Sc4FeRh5 (P4/mmm) was studied in r2SCAN, where its resistivity–mean free path product along the worst axis equals 53.5 ×10⁻¹⁶ Ω m².

Within r2SCAN, NiAgAu (P4/nmm) is found to have a resistivity–mean free path product along the worst axis of 10.1 ×10⁻¹⁶ Ω m² and a spin polarisation of the current of 42 %.

Within r2SCAN, ZrCu4Zn5 (P4/mmm) is found to have a resistivity–mean free path product along the worst axis of 12.1 ×10⁻¹⁶ Ω m².

La2PdPtAl2 (Pmc21) was studied in r2SCAN, where its resistivity–mean free path product along the worst axis equals 49.1 ×10⁻¹⁶ Ω m².

Fe5Se4 (I4/m) was studied in r2SCAN, where its resistivity–mean free path product along the worst axis equals 65.7 ×10⁻¹⁶ Ω m².

CaPdZn2Ge (Imm2) was studied in r2SCAN, where its resistivity–mean free path product along the worst axis equals 12.3 ×10⁻¹⁶ Ω m².

TaNb5W6 (Immm) was studied in r2SCAN, where its resistivity–mean free path product along the worst axis equals 7.98 ×10⁻¹⁶ Ω m².

Ca2Rh2As (Fdd2) was studied in r2SCAN, where its resistivity–mean free path product along the worst axis equals 58.7 ×10⁻¹⁶ Ω m².